{"compound": "ZnAu3Pd4", "space_group": "No. 139", "method": "r2SCAN", "interband contribution to ε2 at 3 eV": 10, "interband contribution to ε2 at 5 eV": 5.1}
{"compound": "Sc8GeAs3Te4", "space_group": "No. 166", "method": "r2SCAN", "interband contribution to ε2 at 0.5 eV": 1.1, "interband contribution to ε2 at 0.75 eV": 1.1, "interband contribution to ε2 at 1 eV": 2.5, "interband contribution to ε2 at 1.25 eV": 8.3, "interband contribution to ε2 at 1.5 eV": 9.9, "interband contribution to ε2 at 2 eV": 10}
{"compound": "La6SbAs3S2", "space_group": "C2/m", "method": "r2SCAN+rVV10", "interband contribution to ε2 at 0.5 eV": 3.3, "interband contribution to ε2 at 0.75 eV": 1.1, "interband contribution to ε2 at 1 eV": 0.77, "interband contribution to ε2 at 1.25 eV": 0.98, "interband contribution to ε2 at 1.5 eV": 1.9, "interband contribution to ε2 at 2 eV": 4.8}
{"compound": "BiZr2", "space_group": "No. 139", "method": "r2SCAN", "interband contribution to ε2 at 0.5 eV": 38, "interband contribution to ε2 at 0.75 eV": 35, "interband contribution to ε2 at 1 eV": 31, "interband contribution to ε2 at 1.25 eV": 27, "interband contribution to ε2 at 1.5 eV": 25, "interband contribution to ε2 at 2 eV": 14}
{"compound": "SnGa3Pd4La2", "space_group": "No. 115", "method": "r2SCAN", "interband contribution to ε2 at 3 eV": 6.6, "interband contribution to ε2 at 5 eV": 7.0}
{"compound": "ZnPd4Mg", "space_group": "No. 12", "method": "r2SCAN", "interband contribution to ε2 at 3 eV": 9.1, "interband contribution to ε2 at 5 eV": 5.5}
{"compound": "Au3Pd3Y2", "space_group": "No. 155", "method": "r2SCAN", "interband contribution to ε2 at 0.5 eV": 38, "interband contribution to ε2 at 0.75 eV": 31, "interband contribution to ε2 at 1 eV": 12, "interband contribution to ε2 at 1.25 eV": 13, "interband contribution to ε2 at 1.5 eV": 14, "interband contribution to ε2 at 2 eV": 19}
{"compound": "GaRuLa", "space_group": "No. 12", "method": "r2SCAN", "interband contribution to ε2 at 0.5 eV": 63, "interband contribution to ε2 at 0.75 eV": 40, "interband contribution to ε2 at 1 eV": 28, "interband contribution to ε2 at 1.25 eV": 24, "interband contribution to ε2 at 1.5 eV": 21, "interband contribution to ε2 at 2 eV": 19}
{"compound": "tetragonal Heusler SnFeRh2", "method": "r2SCAN", "interband contribution to ε2 at 0.5 eV": 17, "interband contribution to ε2 at 0.75 eV": 16, "interband contribution to ε2 at 1 eV": 16, "interband contribution to ε2 at 1.25 eV": 17, "interband contribution to ε2 at 1.5 eV": 22, "interband contribution to ε2 at 2 eV": 25}
{"compound": "InZn5Sc2", "space_group": "No. 63", "method": "r2SCAN", "interband contribution to ε2 at 0.5 eV": 91, "interband contribution to ε2 at 0.75 eV": 52, "interband contribution to ε2 at 1 eV": 37, "interband contribution to ε2 at 1.25 eV": 33, "interband contribution to ε2 at 1.5 eV": 24, "interband contribution to ε2 at 2 eV": 14}
{"compound": "Bi3InPd4Ba2", "space_group": "No. 115", "method": "r2SCAN+rVV10", "interband contribution to ε2 at 3 eV": 8.1, "interband contribution to ε2 at 5 eV": 6.5}
{"compound": "RuNiCaB2", "space_group": "No. 119", "method": "r2SCAN", "interband contribution to ε2 at 3 eV": 9.3, "interband contribution to ε2 at 5 eV": 5.7}
{"compound": "W4MoCr", "space_group": "P4/mmm", "method": "r2SCAN", "interband contribution to ε2 at 3 eV": 22, "interband contribution to ε2 at 5 eV": 23}
{"compound": "Sn3IrBa", "space_group": "No. 107", "method": "r2SCAN", "interband contribution to ε2 at 0.5 eV": 44, "interband contribution to ε2 at 0.75 eV": 30, "interband contribution to ε2 at 1 eV": 39, "interband contribution to ε2 at 1.25 eV": 44, "interband contribution to ε2 at 1.5 eV": 23, "interband contribution to ε2 at 2 eV": 16}
{"compound": "SnGa6In", "space_group": "No. 38", "method": "r2SCAN", "interband contribution to ε2 at 3 eV": 7.8, "interband contribution to ε2 at 5 eV": 1.8}
{"compound": "In3Zr2Mg3", "space_group": "No. 47", "method": "r2SCAN", "interband contribution to ε2 at 3 eV": 14, "interband contribution to ε2 at 5 eV": 12}
{"compound": "Ti2AsSe6", "space_group": "C2/m", "method": "r2SCAN+rVV10", "interband contribution to ε2 at 0.5 eV": 16, "interband contribution to ε2 at 0.75 eV": 13, "interband contribution to ε2 at 1 eV": 21, "interband contribution to ε2 at 1.25 eV": 18, "interband contribution to ε2 at 1.5 eV": 9.9, "interband contribution to ε2 at 2 eV": 8.5}
{"compound": "Sc3CS2", "space_group": "No. 12", "method": "r2SCAN", "interband contribution to ε2 at 0.5 eV": 2.5, "interband contribution to ε2 at 0.75 eV": 0.89, "interband contribution to ε2 at 1 eV": 0.70, "interband contribution to ε2 at 1.25 eV": 1.3, "interband contribution to ε2 at 1.5 eV": 2.2, "interband contribution to ε2 at 2 eV": 1.7}
{"compound": "Zn4Pd2Ba3", "space_group": "No. 12", "method": "r2SCAN", "interband contribution to ε2 at 0.5 eV": 73, "interband contribution to ε2 at 0.75 eV": 45, "interband contribution to ε2 at 1 eV": 33, "interband contribution to ε2 at 1.25 eV": 22, "interband contribution to ε2 at 1.5 eV": 19, "interband contribution to ε2 at 2 eV": 12}
{"compound": "Zn4Au2Ag3", "space_group": "No. 12", "method": "r2SCAN", "interband contribution to ε2 at 3 eV": 9.4, "interband contribution to ε2 at 5 eV": 3.6}
{"compound": "BiHf8", "space_group": "No. 139", "method": "r2SCAN", "interband contribution to ε2 at 3 eV": 14, "interband contribution to ε2 at 5 eV": 9.3}
{"compound": "Ag5Sb", "space_group": "No. 38", "method": "r2SCAN", "interband contribution to ε2 at 3 eV": 7.4, "interband contribution to ε2 at 5 eV": 4.2}
{"compound": "Sr2Cu4GaSi3", "space_group": "P-4m2", "method": "r2SCAN", "interband contribution to ε2 at 3 eV": 7.0, "interband contribution to ε2 at 5 eV": 7.7}
{"compound": "InZn2Mg2", "space_group": "No. 65", "method": "r2SCAN", "interband contribution to ε2 at 3 eV": 7.9, "interband contribution to ε2 at 5 eV": 1.6}
{"compound": "Zn5Zr", "space_group": "No. 65", "method": "r2SCAN", "interband contribution to ε2 at 3 eV": 16, "interband contribution to ε2 at 5 eV": 9.2}
{"compound": "Al6Hf6N", "space_group": "No. 227", "method": "r2SCAN", "interband contribution to ε2 at 0.5 eV": 70, "interband contribution to ε2 at 0.75 eV": 40, "interband contribution to ε2 at 1 eV": 39, "interband contribution to ε2 at 1.25 eV": 28, "interband contribution to ε2 at 1.5 eV": 23, "interband contribution to ε2 at 2 eV": 19}
{"compound": "Ta3Nb2Au2", "space_group": "P-1", "method": "r2SCAN", "interband contribution to ε2 at 0.5 eV": 105, "interband contribution to ε2 at 0.75 eV": 77, "interband contribution to ε2 at 1 eV": 60, "interband contribution to ε2 at 1.25 eV": 46, "interband contribution to ε2 at 1.5 eV": 36, "interband contribution to ε2 at 2 eV": 26}
{"compound": "Ca2MgSnN", "space_group": "P4/mmm", "method": "r2SCAN", "interband contribution to ε2 at 3 eV": 14, "interband contribution to ε2 at 5 eV": 5.9}
{"compound": "Ru6NbSc5", "space_group": "No. 71", "method": "r2SCAN", "interband contribution to ε2 at 0.5 eV": 41, "interband contribution to ε2 at 0.75 eV": 21, "interband contribution to ε2 at 1 eV": 8.1, "interband contribution to ε2 at 1.25 eV": 5.6, "interband contribution to ε2 at 1.5 eV": 12, "interband contribution to ε2 at 2 eV": 18}
{"compound": "In3ZnCa4", "space_group": "No. 123", "method": "r2SCAN", "interband contribution to ε2 at 0.5 eV": 45, "interband contribution to ε2 at 0.75 eV": 13, "interband contribution to ε2 at 1 eV": 9.6, "interband contribution to ε2 at 1.25 eV": 15, "interband contribution to ε2 at 1.5 eV": 14, "interband contribution to ε2 at 2 eV": 11}
{"compound": "Ga2CuRh4Mg", "space_group": "No. 123", "method": "r2SCAN", "interband contribution to ε2 at 3 eV": 12, "interband contribution to ε2 at 5 eV": 4.8}
{"compound": "Ag2NbHfGe4", "space_group": "No. 99", "method": "r2SCAN", "interband contribution to ε2 at 3 eV": 15, "interband contribution to ε2 at 5 eV": 12}